Within transition-state theory on ωB97M-V//r²SCAN+rVV10, the reaction [C4H9O3P]H* + Hf(MeCp)2Me(OMe) → [C4H9O3P]Hf(MeCp)2(OMe)* + CH4 (Hf(MeCp)2Me(OMe) = methoxo(methyl)bis(methylcyclopentadienyl)hafnium) at a full inhibitor layer of butylphosphonic acid (bound by BuPO3H2 + OH* → PC4H10O3* + H2O; 3.4 per nm²), less one molecule per cell, on amorphous SiO2 with 4.1 OH/nm² (lateral cell area 1.45 nm², under 10 Pa of gas) (remark: not checked against measurements; one patch of a glass that a learned potential made; the slab has a lower form; with estimated vibrations) is found to have a Arrhenius activation energy of desorption of the gaseous product (250 °C) of 0.23 eV and a log10 of the rate constant of desorption of the gaseous product in s⁻¹ (250 °C) of 12.4.

Within transition-state theory on rev-vdW-DF2//r²SCAN+rVV10, the reaction N-H* + Hf(MeCp)2Me2 → N-Hf(MeCp)2Me* + CH4 (Hf(MeCp)2Me2 = dimethylbis(methylcyclopentadienyl)hafnium) on amorphous Si3N4 surface with 4.3 NH2 nm⁻² and 4.3 NH nm⁻² (lateral cell area 2.33 nm², under 10 Pa of gas) (remark: not checked against measurements; its edge-sharing tetrahedra may be unusually reactive; one patch of a glass that a learned potential made; the slab has a lower form) is found to have a Arrhenius activation energy of desorption of the gaseous product (250 °C) of 0.07 eV and a log10 of the rate constant of desorption of the gaseous product in s⁻¹ (250 °C) of 12.8.